First-principles data

LiH (100) with a WC (10-10) overlayer by r2SCAN+rVV10 → minimum atom–atom distance between film and substrate 2.36 angstrom, dipole-induced potential shift at the interface 0.742 eV
Li2ZrF6 (10-10) with a Nb2C (100) overlayer by r2SCAN+rVV10 → minimum atom–atom distance between film and substrate 2.14 angstrom, dipole-induced potential shift at the interface 0.622 eV
TiO2 (100) (P42/mnm) with a Mo2C (101) overlayer, fit 3 by r2SCAN+rVV10 → minimum atom–atom distance between film and substrate 2.04 angstrom, dipole-induced potential shift at the interface -1.43 eV
LiTaO3 (11-20) with a Ru (10-11) overlayer by r2SCAN+rVV10 → minimum atom–atom distance between film and substrate 1.99 angstrom, dipole-induced potential shift at the interface 0.370 eV
GaPO4 (10-10) with a Ta2N (10-10) overlayer by r2SCAN+rVV10 → minimum atom–atom distance between film and substrate 2.15 angstrom
Fm-3m Al(111) on Fm-3m K2SnCl6(110), fit 3 by r2SCAN+rVV10 → minimum atom–atom distance between film and substrate 2.25 angstrom, dipole-induced potential shift at the interface -0.526 eV
ZnSiN2 (010) with a Cu (100) overlayer by r2SCAN+rVV10 → minimum atom–atom distance between film and substrate 2.01 angstrom, dipole-induced potential shift at the interface -0.198 eV
ZrS3 (001) with an In (110) overlayer by r2SCAN+rVV10 → minimum atom–atom distance between film and substrate 2.59 angstrom, dipole-induced potential shift at the interface -0.973 eV
ZnO (10-10) with a V3B2 (100) overlayer by r2SCAN+rVV10 → minimum atom–atom distance between film and substrate 1.87 angstrom, dipole-induced potential shift at the interface -0.200 eV
CdCl2 (0001) with a Na (111) overlayer by r2SCAN+rVV10 → minimum atom–atom distance between film and substrate 2.75 angstrom, dipole-induced potential shift at the interface -1.22 eV
KTaO3 (110) with an A15 W (110) overlayer by r2SCAN+rVV10 → minimum atom–atom distance between film and substrate 1.91 angstrom, dipole-induced potential shift at the interface 0.707 eV
Im-3m Ta(110) on F-43m BAs(110) by r2SCAN+rVV10 → minimum atom–atom distance between film and substrate 2.36 angstrom, dipole-induced potential shift at the interface 0.216 eV
Cu3NbS4 (100) with a KH (100) overlayer by r2SCAN+rVV10 → minimum atom–atom distance between film and substrate 1.53 angstrom
Ba3P4 (100) with a TbHg (110) overlayer by r2SCAN+rVV10 → minimum atom–atom distance between film and substrate 2.59 angstrom, dipole-induced potential shift at the interface 0.435 eV
Mg4Nb2O9 (0001) with a Fe4N (111) overlayer by r2SCAN+rVV10 → minimum atom–atom distance between film and substrate 2.03 angstrom, dipole-induced potential shift at the interface 1.96 eV
NaBr (100) with a body-centered cubic W (100) overlayer by r2SCAN+rVV10 → minimum atom–atom distance between film and substrate 2.87 angstrom, dipole-induced potential shift at the interface 2.36 eV
Li3N (10-10) with a Ti (0001) overlayer by r2SCAN+rVV10 → minimum atom–atom distance between film and substrate 1.94 angstrom, dipole-induced potential shift at the interface 3.26 eV
SrO (100) with a PrH2 (110) overlayer by r2SCAN+rVV10 → minimum atom–atom distance between film and substrate 2.46 angstrom, dipole-induced potential shift at the interface 1.06 eV
BaSnF6 (01-12) with a LaSn3 (100) overlayer by r2SCAN+rVV10 → minimum atom–atom distance between film and substrate 2.27 angstrom, dipole-induced potential shift at the interface -0.811 eV
K2Te (111) with an Au (111) overlayer by r2SCAN+rVV10 → minimum atom–atom distance between film and substrate 2.94 angstrom, dipole-induced potential shift at the interface 3.02 eV
BaSnO3 (100) with a TiRu (100) overlayer, fit 2 by r2SCAN+rVV10 → minimum atom–atom distance between film and substrate 2.07 angstrom, dipole-induced potential shift at the interface 1.03 eV
I41/amd Sn(110) on Fm-3m NaBr(100) by r2SCAN+rVV10 → minimum atom–atom distance between film and substrate 3.44 angstrom, dipole-induced potential shift at the interface 0.212 eV
P-6m2 TaN(10-10) on F-43m ZnSe(110) by r2SCAN+rVV10 → minimum atom–atom distance between film and substrate 2.15 angstrom, dipole-induced potential shift at the interface -0.252 eV
Pm-3m HfRu(111) on R-3m CdCl2(0001) by r2SCAN+rVV10 → minimum atom–atom distance between film and substrate 2.48 angstrom, dipole-induced potential shift at the interface -0.250 eV
NaBr (100) with a Ru5Si3 (010) overlayer by r2SCAN+rVV10 → minimum atom–atom distance between film and substrate 2.68 angstrom, dipole-induced potential shift at the interface 1.05 eV
Ag2ZnSnS4 (103) with a Sc2C (01-11) overlayer by r2SCAN+rVV10 → minimum atom–atom distance between film and substrate 2.24 angstrom, dipole-induced potential shift at the interface -1.79 eV
BaSb2O6 (11-20) with a Pt3Ge (101) overlayer by r2SCAN+rVV10 → minimum atom–atom distance between film and substrate 1.81 angstrom, dipole-induced potential shift at the interface -0.133 eV
MgO (100) with a Ni3P (110) overlayer by r2SCAN+rVV10 → minimum atom–atom distance between film and substrate 2.17 angstrom, dipole-induced potential shift at the interface 2.26 eV
Te (10-10) with a Cu3Sn (100) overlayer by r2SCAN+rVV10 → minimum atom–atom distance between film and substrate 2.53 angstrom, dipole-induced potential shift at the interface 0.157 eV
SrS (100) with a Ni3P (110) overlayer by r2SCAN+rVV10 → minimum atom–atom distance between film and substrate 2.34 angstrom, dipole-induced potential shift at the interface 1.80 eV
Fm-3m Th(100) on Fm-3m LiF(100) by r2SCAN+rVV10 → minimum atom–atom distance between film and substrate 3.18 angstrom, dipole-induced potential shift at the interface 1.65 eV
MgCl2 (0001) with a hexagonal C (0001) overlayer by r2SCAN+rVV10 → minimum atom–atom distance between film and substrate 3.41 angstrom, dipole-induced potential shift at the interface -0.0892 eV